m-hafnium oxide, substitutional Lu impurity at the Hf site, μ_tot(q = 0) = 1 μB, μ_tot(q = -1) = 0 μB / HISS (remark: the same atoms are lower as another defect; the host itself traps this carrier about as well; this method missed its lab check) / acceptor level (1-/0) above Ev: 1.03 eV / acceptor level (1-/0) below Ec: 5.55 eV